Relaxed structures from a DFT study of these cases:
- S on Si's site with added H near the interface of SiO2 on Si(001)
- S on Si's site near the interface of SiO2 on Si(001)

They can include metastable forms and reference structures, such as a clean host or a free molecule. Learned potentials proposed many of the starting structures, and made any amorphous part.

A periodic cell (H6O86SSi165, charge +2), relaxed in r2SCAN:
258
Lattice="12.1738 0 0 0 12.1738 0 -0.3008 0.1299 29.8115" pbc="T T T"
O 0.969 8.327 0.001
O 5.977 6.077 0.099
Si 9.361 11.242 0.116
O 3.813 1.39 0.214
Si 2.466 8.947 0.391
Si 2.264 0.922 0.531
O 10.407 10.067 0.476
Si 4.491 5.553 0.625
Si 11.734 7.671 0.624
Si 7.113 10.567 0.618
Si 5.297 1.924 0.676
Si 11.905 3.907 0.717
Si 7.467 6.619 0.658
Si 9.558 3.275 0.877
O 9.89 0.277 1.043
Si 2.322 10.981 1.671
Si 3.517 7.339 1.813
Si 6.112 0.082 1.911
Si 1.11 2.435 1.937
Si 7.202 8.592 1.921
Si 10.904 9.424 1.919
Si 8.412 4.961 2.022
Si 12.101 5.863 1.976
Si 4.824 3.736 2.055
Si 9.659 1.394 2.216
Si 4.17 11.566 3.133
Si 1.76 6.646 3.247
Si 5.321 8.014 3.226
Si 0.507 10.426 3.151
Si 2.914 3.148 3.296
Si 9.031 9.1 3.326
Si 7.795 0.696 3.426
Si 11.576 1.795 3.445
Si 6.638 4.287 3.399
Si 10.241 5.56 3.374
Si 3.533 1.228 4.544
Si 1.114 8.558 4.527
Si 5.982 6.184 4.624
Si 4.744 9.809 4.615
Si 10.862 3.689 4.687
Si 2.354 4.923 4.707
Si 9.639 7.348 4.749
Si 8.43 10.971 4.663
Si 12.112 12.117 4.714
Si 7.19 2.486 4.782
Si 1.766 0.623 6.002
Si 5.311 1.84 6.009
Si 0.508 4.317 6.034
Si 4.189 5.539 6.018
Si 7.784 6.74 6.045
Si 11.508 7.986 6.003
Si 2.916 9.169 5.955
Si 6.58 10.377 6.003
Si 10.244 11.576 6.043
Si 9.046 3.085 6.072
Si 9.644 1.249 7.4
Si 1.125 2.467 7.355
Si 4.757 3.69 7.361
Si 8.402 4.914 7.407
Si 12.079 6.15 7.372
Si 3.549 7.364 7.356
Si 7.186 8.56 7.395
Si 10.859 9.769 7.405
Si 2.341 10.98 7.364
Si 5.959 12.2 7.37
Si 7.785 0.656 8.725
Si 11.48 1.878 8.738
Si 2.943 3.088 8.719
Si 6.566 4.284 8.75
Si 10.25 5.537 8.733
Si 1.732 6.741 8.723
Si 0.509 10.427 8.737
Si 4.141 11.587 8.747
Si 5.361 7.952 8.751
Si 9.021 9.153 8.757
Si -0.099 0.076 10.114
Si 3.543 1.27 10.088
Si 7.18 2.474 10.111
Si 10.863 3.718 10.102
Si 2.346 4.912 10.082
Si 5.956 6.117 10.121
Si 9.603 7.304 10.128
Si 1.1 8.571 10.053
Si 4.767 9.771 10.111
Si 8.394 11.003 10.07
Si 9.024 3.104 11.438
Si 11.461 7.986 11.431
Si 2.888 9.189 11.429
Si 10.212 11.63 11.412
Si 1.723 0.714 11.472
Si 5.348 1.87 11.475
Si 0.572 4.272 11.469
Si 4.128 5.482 11.509
Si 7.775 6.694 11.505
Si 6.578 10.425 11.454
Si 12.022 6.101 12.725
Si 5.978 0.068 12.845
Si 9.608 1.278 12.772
Si 3.582 7.397 12.783
Si 7.142 8.574 12.77
Si 10.774 9.792 12.753
Si 2.324 11.028 12.753
Si 1.129 2.498 12.935
Si 4.739 3.666 12.892
Si 8.398 4.855 12.88
Si 0.472 10.384 14.015
Si 8.947 9.2 14.118
Si 4.113 11.615 14.142
Si 7.814 0.748 14.187
Si 11.398 1.842 14.167
Si 10.309 5.49 14.176
Si 5.338 8.03 14.201
Si 6.544 4.233 14.281
S 1.731 6.752 14.263
Si 2.956 3.1 14.361
Si 9.677 7.377 15.396
Si -0.148 12.142 15.449
Si 5.996 6.199 15.462
Si 1.095 8.649 15.477
Si 8.384 11.06 15.464
Si 10.685 3.603 15.559
Si 4.762 9.855 15.577
Si 3.553 1.148 15.665
Si 7.059 2.384 15.76
Si 2.459 5.027 15.765
O 11.867 3.711 16.695
Si 7.923 6.614 16.676
Si 1.729 0.179 16.812
Si 11.301 8.328 16.759
Si 6.458 10.954 16.794
Si 10.304 11.307 16.786
Si 8.734 3.558 16.908
Si 2.848 9.421 16.862
Si 5.509 1.034 17.019
Si 4.348 5.717 17.012
O 8.203 5.089 17.187
O 10.819 9.804 17.238
O 2.207 10.853 17.325
Si 0.837 4.57 17.467
H 4.653 4.391 17.635
O 7.817 7.681 17.891
H 10.083 12.116 18.009
O 1.247 0.978 18.139
O 11.681 7.555 18.12
O 3.04 8.47 18.184
O 6.92 10.216 18.19
O 9.209 3.105 18.4
O 1.612 3.572 18.484
Si 4.151 7.376 18.705
Si 11.906 6.118 18.824
Si 7.036 8.731 18.838
O 10.442 5.436 18.979
O 5.523 8.185 18.981
Si 1.75 2.112 19.178
Si 4.77 1.21 19.289
O 3.325 1.936 19.444
Si 9.705 4.118 19.586
O 4.589 11.858 19.857
O 3.759 6.678 20.109
O 5.795 2.057 20.197
O 0.519 6.361 20.195
O 7.872 8.819 20.203
O 10.819 3.334 20.415
O 8.458 4.64 20.437
O 0.858 1.954 20.509
H 2.263 11.06 20.513
O 6.091 5.691 20.773
O 8.136 1.51 21.139
O 8.731 11.142 21.103
Si 3.595 11.335 21.062
O 10.675 0.808 21.166
Si 11.582 2.159 21.202
Si 4.719 6.318 21.389
Si 7.309 4.936 21.52
Si 8.138 9.701 21.541
Si 6.67 2.025 21.564
H 1.993 8.688 21.608
Si 9.184 0.403 21.676
Si 0.582 6.908 21.72
O 4.155 9.971 21.716
O 11.369 7.688 22.007
O 1.879 7.823 22.007
O 6.785 3.53 22.134
O 3.491 0.304 22.194
O 5.133 7.638 22.211
O 4.01 5.195 22.3
O 6.714 9.822 22.285
O 9.215 9.032 22.516
Si 5.259 9.194 22.607
O 5.968 1.079 22.684
O 11.782 2.657 22.719
O 0.724 5.61 22.66
O 7.812 5.872 22.74
O 3.949 2.65 23.149
Si 4.429 1.118 23.229
O 9.972 4.555 23.193
Si 10.432 8.239 23.201
O 9.072 0.431 23.286
Si 3.886 4.196 23.57
Si 8.978 5.657 23.846
Si 10.992 3.494 23.86
O 9.802 7.025 24.073
Si 1.074 5.252 24.194
O 11.324 9.152 24.203
O 5.019 9.396 24.199
O 2.451 4.435 24.261
O 11.346 0.234 24.45
Si 9.881 0.894 24.599
O 4.3 0.441 24.699
O 10.076 2.491 24.727
O 5.045 4.49 24.668
O -0.101 4.285 24.767
O 1.171 6.619 25.031
O 1.744 11.984 24.954
O 4.82 7.029 25.13
O 8.394 5.134 25.25
Si 5.461 8.473 25.463
O 7.088 8.46 25.605
Si 0.264 12.144 25.596
Si 11.207 9.369 25.818
Si 3.127 12.265 25.765
O 9.11 0.413 25.908
Si 4.949 5.593 25.851
O 9.613 9.412 26.075
O -0.21 10.737 26.286
Si 1.139 7.356 26.468
O 2.283 8.502 26.489
O 0.343 1.305 26.552
O 11.885 8.118 26.612
Si 8.099 9.25 26.606
O 2.939 1.38 26.74
Si 7.758 5.064 26.727
O 3.344 10.987 26.726
O 3.672 5.231 26.751
O 6.279 5.712 26.751
O 7.474 10.733 26.803
O 4.841 8.946 26.887
O 7.487 3.534 27.16
Si 3.343 9.459 27.246
Si 8.289 12.078 27.178
Si 1.577 1.916 27.448
O 1.756 3.536 27.614
O 1.391 6.2 27.596
O 7.27 1.019 27.734
Si 2.48 4.994 27.804
O 8.734 5.863 27.753
O 8.196 8.471 28.019
Si 7.288 2.501 28.376
O 9.324 11.728 28.371
Si 8.748 7.143 28.776
O 3.025 9.371 28.837
O 1.273 1.203 28.878
H -0.162 4.282 29.123
O 5.894 2.605 29.218
H 6.025 10.481 29.188
O 8.555 2.772 29.341
O 3.168 5.145 29.268
O 10.276 7.404 29.319

A periodic cell (H6O86SSi165, charge +2), relaxed in r2SCAN:
258
Lattice="12.1738 0 0 0 12.1738 0 -0.3008 0.1299 29.8115" pbc="T T T"
O 0.981 8.316 0.006
O 5.979 6.072 0.096
Si 9.374 11.24 0.109
O 3.813 1.382 0.215
Si 2.476 8.941 0.397
Si 2.263 0.916 0.53
O 10.417 10.064 0.475
Si 4.491 5.548 0.625
Si 11.747 7.664 0.634
Si 7.123 10.564 0.615
Si 5.296 1.914 0.683
Si 11.911 3.904 0.719
Si 7.469 6.621 0.655
Si 9.563 3.271 0.877
O 9.898 0.275 1.038
Si 2.326 10.976 1.673
Si 3.526 7.333 1.82
Si 6.117 0.073 1.913
Si 1.115 2.43 1.939
Si 7.207 8.589 1.922
Si 10.912 9.42 1.919
Si 8.418 4.96 2.018
Si 12.111 5.856 1.985
Si 4.828 3.731 2.057
Si 9.665 1.389 2.215
Si 4.175 11.558 3.135
Si 5.329 8.01 3.231
Si 0.514 10.419 3.155
Si 2.921 3.14 3.299
Si 1.771 6.638 3.255
Si 9.039 9.093 3.325
Si 7.802 0.689 3.426
Si 11.583 1.787 3.446
Si 6.646 4.283 3.398
Si 10.246 5.552 3.375
Si 3.543 1.22 4.548
Si 1.122 8.55 4.531
Si 5.992 6.179 4.629
Si 4.749 9.804 4.62
Si 10.87 3.681 4.688
Si 2.365 4.914 4.713
Si 9.646 7.34 4.749
Si 8.437 10.964 4.664
Si 12.119 12.11 4.716
Si 7.199 2.48 4.78
Si 1.775 0.613 6.004
Si 5.322 1.834 6.012
Si 0.517 4.307 6.035
Si 4.201 5.53 6.026
Si 11.515 7.976 6.005
Si 2.924 9.161 5.962
Si 6.587 10.372 6.005
Si 10.251 11.568 6.043
Si 9.055 3.075 6.072
Si 7.794 6.737 6.051
Si 9.653 1.24 7.401
Si 1.136 2.456 7.357
Si 4.77 3.68 7.369
Si 8.414 4.905 7.407
Si 12.089 6.139 7.374
Si 3.559 7.356 7.362
Si 7.196 8.561 7.4
Si 10.864 9.759 7.404
Si 2.349 10.971 7.37
Si 5.972 12.194 7.376
Si 7.799 0.649 8.735
Si 11.49 1.866 8.737
Si 2.953 3.077 8.724
Si 10.259 5.527 8.733
Si 1.741 6.728 8.727
Si 0.513 10.409 8.737
Si 4.152 11.58 8.749
Si 6.584 4.271 8.757
Si 5.374 7.943 8.756
Si 9.028 9.158 8.764
Si -0.094 0.058 10.109
Si 3.556 1.26 10.095
Si 7.204 2.465 10.126
Si 10.876 3.705 10.099
Si 2.354 4.899 10.088
Si 5.973 6.104 10.123
Si 9.607 7.302 10.116
Si 1.105 8.555 10.059
Si 4.784 9.767 10.112
Si 8.417 11.009 10.096
Si 11.451 7.973 11.423
Si 2.904 9.175 11.423
Si 1.727 0.682 11.46
Si 5.366 1.859 11.482
Si 9.052 3.094 11.456
Si 0.573 4.259 11.47
Si 4.145 5.463 11.508
Si 7.794 6.682 11.503
Si 6.592 10.418 11.465
Si 10.237 11.645 11.451
Si 12.012 6.092 12.723
Si 9.662 1.304 12.836
Si 3.597 7.38 12.768
Si 7.153 8.556 12.767
Si 10.79 9.781 12.76
Si 2.342 11.007 12.755
Si 6.002 0.064 12.858
Si 1.131 2.462 12.912
Si 4.761 3.652 12.903
Si 8.419 4.849 12.885
Si 0.495 10.36 14.024
Si 8.953 9.199 14.123
Si 4.134 11.591 14.146
Si 7.843 0.748 14.204
Si 10.311 5.483 14.204
S 1.656 6.708 14.161
Si 5.353 8.003 14.202
Si 11.457 1.883 14.262
Si 2.955 3.023 14.321
Si 6.576 4.213 14.283
Si 6.062 6.186 15.445
Si 9.712 7.395 15.407
Si 1.137 8.588 15.446
Si 8.41 11.059 15.479
Si -0.114 12.121 15.468
Si 4.823 9.839 15.569
Si 3.556 1.103 15.682
Si 10.813 3.694 15.685
Si 2.125 4.84 15.66
Si 7.11 2.392 15.777
O 3.177 5.521 16.663
Si 7.961 6.631 16.679
Si 11.357 8.317 16.753
Si 2.928 9.299 16.809
Si 6.485 10.979 16.813
Si 10.338 11.284 16.799
Si 1.762 12.223 16.845
Si 8.797 3.572 16.938
Si 5.518 1.067 17.033
Si 0.361 4.409 17.175
O 8.235 5.099 17.179
Si 4.712 5.727 17.261
O 10.868 9.785 17.251
O 2.22 10.7 17.257
H 5.157 4.457 17.898
O 7.718 7.674 17.898
H 10.114 12.09 18.024
O 1.08 3.246 18.083
O 11.722 7.509 18.101
O 3.155 8.377 18.137
O 6.969 10.255 18.208
O 1.315 0.672 18.276
O 9.192 3.122 18.456
Si 11.801 6.035 18.76
Si 4.311 7.422 18.812
Si 7.087 8.785 18.889
O 10.288 5.524 19.034
Si 1.601 2.059 19.054
Si 4.612 1.351 19.244
O 3.208 2.202 19.234
O 5.571 8.348 19.231
Si 9.632 4.163 19.641
O 4.319 12.013 19.8
O 0.48 6.175 20.115
O 5.628 2.136 20.219
O 3.764 6.723 20.165
O 8.029 8.864 20.181
O 0.798 2.007 20.448
O 10.803 3.451 20.457
O 8.369 4.612 20.493
H 2.183 10.943 20.63
O 6.056 5.721 20.849
O 10.599 0.912 21.123
O 8.014 1.505 21.078
Si 3.509 11.374 21.085
Si 11.549 2.229 21.191
O 8.747 11.183 21.152
H 1.818 8.671 21.337
Si 6.562 2.03 21.545
Si 4.686 6.356 21.46
Si 7.243 4.922 21.591
Si 0.564 6.814 21.616
Si 8.216 9.713 21.554
Si 9.126 0.483 21.664
O 4.273 10.102 21.712
O 1.798 7.837 21.81
O 11.338 7.552 21.963
O 3.365 0.352 22.207
O 6.705 3.51 22.177
O 5.078 7.684 22.272
O 6.791 9.756 22.296
O 3.977 5.226 22.358
O 9.309 9.056 22.513
O 5.883 1.037 22.637
O 0.818 5.582 22.62
Si 5.295 9.242 22.619
O 11.786 2.67 22.721
O 7.771 5.843 22.809
Si 4.363 1.117 23.228
O 3.936 2.665 23.184
O 9.96 4.546 23.191
Si 10.477 8.184 23.179
O 9.04 0.584 23.273
Si 3.887 4.207 23.615
Si 11.007 3.515 23.868
Si 8.977 5.641 23.872
O 9.796 7.013 24.072
Si 1.102 5.274 24.18
O 11.398 9.078 24.175
O 5.05 9.443 24.213
O 2.462 4.44 24.328
O 11.317 0.232 24.437
Si 9.875 0.94 24.603
O 4.277 0.423 24.69
O -0.096 4.338 24.75
O 5.065 4.506 24.689
O 10.129 2.523 24.782
O 1.727 11.986 24.937
O 1.186 6.657 24.991
O 4.824 7.05 25.147
O 8.434 5.113 25.287
Si 5.473 8.496 25.467
O 7.1 8.456 25.601
Si 0.247 12.14 25.578
Si 11.23 9.342 25.781
Si 3.106 12.255 25.76
O 9.095 0.435 25.898
Si 4.97 5.614 25.869
O 9.63 9.399 26.008
O -0.21 10.722 26.25
O 0.334 1.293 26.547
Si 1.152 7.352 26.451
O 2.3 8.492 26.496
O 11.896 8.109 26.611
Si 8.131 9.241 26.582
O 2.928 1.373 26.731
O 3.319 10.983 26.726
Si 7.771 5.053 26.751
O 3.704 5.235 26.779
O 6.308 5.735 26.755
O 7.506 10.722 26.795
O 4.856 8.971 26.892
O 7.47 3.526 27.171
Si 8.3 12.077 27.175
Si 3.35 9.459 27.252
Si 1.57 1.908 27.443
O 1.765 3.528 27.609
O 1.395 6.18 27.562
O 7.273 1.005 27.745
Si 2.489 4.986 27.801
O 8.75 5.834 27.787
O 8.25 8.46 27.992
Si 7.287 2.488 28.385
O 9.342 11.729 28.364
Si 8.765 7.137 28.781
O 3.036 9.367 28.844
O 1.271 1.199 28.875
H -0.152 4.281 29.126
O 5.894 2.592 29.226
H 6.035 10.474 29.185
O 8.558 2.764 29.343
O 3.154 5.147 29.277
O 10.29 7.39 29.333

A periodic cell (H6O86SSi165, charge +1, net moment 1 μB), relaxed in r2SCAN:
258
Lattice="12.1738 0 0 0 12.1738 0 -0.3008 0.1299 29.8115" pbc="T T T"
O 5.96 6.074 0.092
Si 9.341 11.245 0.117
O 3.791 1.39 0.208
Si 2.452 8.951 0.396
Si 2.241 0.924 0.531
O 10.386 10.068 0.472
Si 4.475 5.552 0.627
Si 11.721 7.675 0.626
Si 7.092 10.568 0.615
Si 5.275 1.922 0.677
Si 11.884 3.909 0.719
Si 7.449 6.618 0.656
Si 9.539 3.276 0.882
O 9.87 0.28 1.042
Si 2.295 10.985 1.67
Si 3.497 7.337 1.813
Si 6.088 0.08 1.91
Si 1.088 2.436 1.938
Si 7.178 8.589 1.915
Si 10.884 9.425 1.918
Si 8.39 4.961 2.023
Si 12.079 5.865 1.978
Si 4.803 3.734 2.055
Si 9.637 1.395 2.219
Si 4.141 11.569 3.13
Si 1.738 6.646 3.25
Si 5.298 8.013 3.225
Si 0.483 10.428 3.153
Si 2.893 3.148 3.298
Si 9.007 9.094 3.32
Si 7.771 0.694 3.425
Si 11.554 1.796 3.447
Si 6.615 4.285 3.399
Si 10.218 5.56 3.376
Si 3.509 1.228 4.547
Si 1.087 8.557 4.529
Si 5.955 6.181 4.623
Si 4.708 9.81 4.607
Si 10.837 3.688 4.691
Si 2.329 4.922 4.71
Si 8.4 10.962 4.655
Si 12.087 12.117 4.716
Si 7.163 2.482 4.782
Si 9.611 7.346 4.751
Si 1.744 0.622 6.005
Si 5.286 1.839 6.015
Si 0.484 4.316 6.038
Si 4.163 5.539 6.022
Si 7.753 6.739 6.044
Si 11.481 7.984 6.006
Si 2.888 9.168 5.958
Si 6.539 10.38 5.989
Si 10.214 11.563 6.031
Si 9.017 3.081 6.071
Si 9.61 1.23 7.382
Si 1.099 2.464 7.358
Si 4.729 3.688 7.366
Si 8.371 4.911 7.407
Si 12.051 6.147 7.376
Si 3.517 7.362 7.36
Si 7.135 8.567 7.375
Si 10.831 9.768 7.407
Si 2.315 10.979 7.369
Si 5.927 12.193 7.376
Si 7.757 0.653 8.725
Si 11.439 1.855 8.714
Si 2.916 3.093 8.729
Si 10.217 5.532 8.73
Si 1.703 6.738 8.731
Si 8.964 9.16 8.722
Si 0.488 10.42 8.745
Si 6.535 4.288 8.758
Si 5.328 7.95 8.754
Si 4.113 11.578 8.76
Si 12.056 0.077 10.115
Si 3.518 1.27 10.093
Si 7.155 2.472 10.111
Si 10.833 3.686 10.07
Si 2.31 4.911 10.098
Si 5.913 6.118 10.134
Si 9.543 7.326 10.082
Si 1.069 8.565 10.068
Si 4.73 9.757 10.13
Si 8.371 10.998 10.067
Si 9 3.103 11.433
Si 0.502 4.259 11.432
Si 11.382 7.973 11.373
Si 10.198 11.618 11.415
Si 1.701 0.723 11.487
Si 5.324 1.873 11.479
Si 4.085 5.498 11.535
Si 7.749 6.692 11.495
Si 2.862 9.159 11.464
Si 6.559 10.417 11.457
Si 11.879 6.077 12.589
Si 10.787 9.776 12.742
Si 5.966 0.068 12.841
Si 9.599 1.276 12.762
Si 7.156 8.575 12.775
Si 2.317 11.027 12.754
Si 1.111 2.528 12.937
Si 4.705 3.67 12.896
Si 8.352 4.849 12.88
Si 3.569 7.393 12.871
Si 0.489 10.345 14.024
Si 10.272 5.481 14.115
Si 8.967 9.196 14.113
Si 4.107 11.618 14.146
Si 7.807 0.749 14.176
Si 11.393 1.83 14.162
Si 5.367 8.044 14.209
Si 6.509 4.239 14.277
Si 2.943 3.133 14.385
S 1.928 6.778 14.45
Si 9.711 7.365 15.378
Si 8.397 11.063 15.45
Si -0.127 12.124 15.438
Si 10.702 3.624 15.523
Si 6.023 6.216 15.478
Si 1.166 8.651 15.524
Si 4.775 9.864 15.583
Si 3.556 1.167 15.658
Si 7.064 2.396 15.745
Si 2.588 5.06 15.853
O 11.938 3.76 16.6
Si 7.964 6.619 16.669
Si 11.338 8.325 16.742
Si 1.744 0.197 16.817
Si 6.479 10.962 16.785
Si 10.32 11.301 16.769
Si 8.76 3.56 16.883
Si 2.87 9.467 16.897
Si 5.52 1.04 17.01
Si 4.466 5.689 17.114
O 8.223 5.087 17.181
O 10.821 9.793 17.216
Si 0.882 4.595 17.433
O 2.278 10.912 17.39
H 4.904 4.436 17.8
O 7.835 7.673 17.901
H 10.098 12.102 17.999
O 1.219 1.013 18.121
O 11.667 7.562 18.127
O 3.092 8.49 18.206
O 6.951 10.221 18.182
O 9.209 3.086 18.384
O 1.592 3.594 18.503
Si 4.201 7.406 18.731
Si 11.896 6.103 18.779
Si 7.079 8.744 18.841
O 10.433 5.415 18.921
O 5.568 8.21 19.045
Si 1.742 2.127 19.168
Si 4.766 1.211 19.274
O 3.318 1.935 19.425
Si 9.707 4.11 19.555
O 4.594 11.867 19.864
O 5.779 2.068 20.195
O 0.474 6.289 20.179
O 3.764 6.779 20.181
O 7.921 8.844 20.204
O 10.819 3.346 20.408
O 8.469 4.64 20.422
O 0.866 1.962 20.512
H 2.266 11.058 20.513
O 6.112 5.713 20.76
O 8.132 1.521 21.127
O 8.754 11.163 21.127
Si 3.593 11.33 21.061
O 10.681 0.833 21.181
Si 11.592 2.181 21.197
H 2.445 7.961 21.168
Si 4.766 6.342 21.412
Si 7.325 4.938 21.502
Si 8.162 9.719 21.548
Si 6.663 2.033 21.55
Si 9.19 0.433 21.683
Si 0.547 6.932 21.661
O 4.195 9.979 21.709
O 1.693 8.062 21.761
O 11.313 7.625 22.029
O 6.783 3.541 22.117
O 3.498 0.299 22.202
O 4.045 5.211 22.303
O 5.166 7.647 22.262
O 6.741 9.835 22.296
O 9.221 9.051 22.543
O 0.798 5.674 22.642
Si 5.284 9.219 22.62
O 5.974 1.092 22.684
O 11.797 2.691 22.713
O 7.816 5.873 22.73
Si 4.433 1.122 23.226
O 3.957 2.66 23.152
O 9.976 4.575 23.202
Si 10.419 8.228 23.221
O 9.069 0.491 23.294
Si 3.906 4.206 23.57
Si 11.015 3.525 23.858
Si 8.966 5.662 23.855
O 9.763 7.039 24.113
Si 1.105 5.296 24.175
O 11.332 9.134 24.209
O 5.034 9.422 24.212
O 2.472 4.46 24.255
O 11.348 0.239 24.443
Si 9.895 0.925 24.605
O 4.307 0.458 24.704
O 10.121 2.518 24.745
O -0.078 4.337 24.744
O 5.059 4.506 24.673
O 1.204 6.654 25.026
O 1.752 11.991 24.954
O 4.81 7.048 25.14
O 8.368 5.12 25.245
Si 5.463 8.489 25.472
O 7.09 8.464 25.611
Si 0.269 12.148 25.588
Si 11.214 9.37 25.819
Si 3.133 12.277 25.767
O 9.123 0.444 25.915
Si 4.945 5.609 25.856
O 9.62 9.419 26.08
O -0.204 10.742 26.279
O 0.343 1.31 26.541
Si 1.15 7.371 26.471
O 2.289 8.521 26.502
O 11.892 8.124 26.619
Si 8.104 9.259 26.606
O 2.937 1.391 26.742
Si 7.745 5.072 26.73
O 3.351 11.002 26.733
O 3.668 5.233 26.75
O 6.272 5.734 26.758
O 7.483 10.747 26.783
O 4.846 8.962 26.898
O 7.464 3.547 27.169
Si 8.29 12.094 27.172
Si 3.349 9.476 27.26
Si 1.571 1.922 27.447
O 1.746 3.543 27.606
O 1.391 6.207 27.591
O 7.26 1.028 27.721
O 8.729 5.876 27.742
Si 2.474 4.997 27.801
O 8.193 8.485 28.021
Si 7.27 2.503 28.378
O 9.312 11.737 28.373
Si 8.737 7.15 28.777
O 3.022 9.386 28.847
O 1.256 1.209 28.872
H -0.185 4.283 29.124
O 5.873 2.598 29.215
H 6.012 10.486 29.178
O 8.537 2.772 29.342
O 3.157 5.142 29.265
O 10.265 7.408 29.317
O 0.656 8.458 29.808
